gold dioxide in Fmmm, No. 69, -3% biaxial strain in the (001) plane
functional: r2SCAN+rVV10
maximum first-shell O–neighbour separation r_max: 1.947 angstrom
strain along the (001) plane normal: 3.081 %

O6Pb2SnTi in Pmm2, No. 25, +1% biaxial strain in the (010) plane
functional: PBE
maximum first-shell O–neighbour separation r_max: 2.288 angstrom
strain along the (010) plane normal: -0.704 %

α-Bi2O5Se in Aem2, No. 39, -3% biaxial strain in the (100) plane
functional: r2SCAN+D3(BJ)
maximum first-shell O–neighbour separation r_max: 2.428 angstrom
strain along the (100) plane normal: 2.751 %

ScCu3In2O6 in C2/m, +1% uniaxial strain along [010]
functional: PBEsol
maximum first-shell O–neighbour separation r_max: 1.826 angstrom
strain averaged over the two transverse directions: -0.249 %

BaO6Ru2Sr in Amm2, No. 38, +1.5% uniaxial strain along [100]
functional: PBE
maximum first-shell O–neighbour separation r_max: 2.067 angstrom
strain averaged over the two transverse directions: -0.480 %

TaNb2VO10 in Pm, at 4 GPa
functional: PBEsol
maximum first-shell O–neighbour separation r_max: 2.169 angstrom
relative change in volume ΔV/V0: -2.244 %

ScTaO4 in Pnc2, -1.6% uniaxial strain along [001]
functional: PBEsol
maximum first-shell O–neighbour separation r_max: 2.138 angstrom
strain averaged over the two transverse directions: 0.464 %

LuAlO3 in C2/m, at 2 GPa
functional: PBE
maximum first-shell O–neighbour separation r_max: 2.387 angstrom
relative change in volume ΔV/V0: -1.440 %

O4TiV in Cmmm, No. 65, +1% biaxial strain in the (001) plane
functional: PBE
maximum first-shell O–neighbour separation r_max: 2.047 angstrom
strain along the (001) plane normal: -0.568 %

beta-zinc metaphosphate, +2% biaxial strain in the (001) plane
functional: PBEsol
maximum first-shell O–neighbour separation r_max: 1.613 angstrom
strain along the (001) plane normal: -1.081 %

GeO8SiSn2 in P2/m, No. 10, +3% biaxial strain in the (001) plane
functional: PBEsol
maximum first-shell O–neighbour separation r_max: 2.290 angstrom
strain along the (001) plane normal: -3.362 %

orthorhombic O4PV in Cmcm, No. 63, -1.5% biaxial strain in the (001) plane
functional: r²SCAN
maximum first-shell O–neighbour separation r_max: 1.554 angstrom
strain along the (001) plane normal: 1.364 %

gallium orthovanadate in Pmc2_1, No. 26, -3% biaxial strain in the (001) plane
functional: PBE
maximum first-shell O–neighbour separation r_max: 1.963 angstrom
strain along the (001) plane normal: 3.067 %

HAlO2 in Pmn21, at 5 GPa
functional: PBE
maximum first-shell O–neighbour separation r_max: 1.450 angstrom
relative change in volume ΔV/V0: -2.974 %

M'-yttrium orthotantalate, +1.6% uniaxial strain along [100]
functional: PBE
maximum first-shell O–neighbour separation r_max: 2.007 angstrom
strain averaged over the two transverse directions: -0.523 %

NbO5Ta in Pmm2, No. 25, -0.5% uniaxial strain along [001]
functional: PBE
maximum first-shell O–neighbour separation r_max: 2.173 angstrom
strain averaged over the two transverse directions: 0.182 %